RbNaCdTe₂ in Cccm
functional: mTASK
CBM effective mass: 1.10 m_e

MoTlOI₄ in P1, neutral I-on-Tl antisite defect, 28-atom cell
functional: r2SCAN+rVV10
remark: not the ground state
average outward relaxation of the first-neighbor shell around the defect: 0.063 angstrom
maximum displacement of a host atom from its unrelaxed position: 0.212 angstrom

InGa₄As₂Sb₃ in Cm, neutral As-on-Ga antisite defect (next to 1 As and 3 Sb), 30-atom cell
functional: PBEsol
average outward relaxation of the first-neighbor shell around the defect: 0.117 angstrom
maximum displacement of a host atom from its unrelaxed position: 0.145 angstrom

FrLuSe2 in R-3m, (11-20) surface, 6.2 Å film
functional: HSE12s
calculated electronic band gap: 2.16 eV

TiSn₄S₅Se₅, 2D sheet
functional: TASK
E_vac − E_VBM: 6.34 eV

PbSnSTe (010) in P2₁/m, 6.5 Å film
functional: r2SCAN
EA: 3.95 eV

HfPt₃Pd₄ in Immm
functional: r2SCAN
calculated electronic band gap: 0.00 eV

NbPd₁₂Al₃ in P4/mmm, Zn dopant on a Pd site (site 2 of 5), 4.17% Zn
functional: vdW-DF-C09
density of states within about 0.4 eV of the Fermi energy: 0.379 states/eV per atom

SrH₂F₄ in Fddd
functional: PBEsol
cell volume per atom: 12.3 A^3/atom

Mo₃Se₂S₂Te₂ in Cm
functional: rVV10
remark: doubtful
CBM effective mass: 0.71 m_e

Cu₂GaBS₄ in Ama2
functional: PET-MAD-S 1.6 (machine-learned potential)
bulk modulus K: 87 GPa

AgAl (100) in C2/m, 12.2 Å film
functional: PBEsol
density of states within about 0.2 eV of the Fermi energy: 0.397 states/eV per atom

Mn₃Rh₂Pt in P3̄m1
functional: vdW-DF2
density of states within about 0.4 eV of the Fermi energy: 0.598 states/eV per atom
spin polarisation of the electronic states near the Fermi level: 56.78 %
largest atomic spin magnetic moment: 3.769 Bohr magnetons

A15 trimolybdenum silicide
functional: BLYP
density of states within about 0.4 eV of the Fermi energy: 0.497 states/eV per atom

Y₃PdZn₃Ge₂ (101̄0) in P6̄2m, 17.8 Å film
functional: v2-sregTM
electron work function: 3.12 eV

TiMo₂Se₂Te₄ in P3m1, neutral vacant Te site (site 1 of 4), 36-atom cell
functional: rVV10
remark: doubtful
total spin magnetic moment of the cell: 0.249 Bohr magnetons
largest atomic spin magnetic moment: 0.104 Bohr magnetons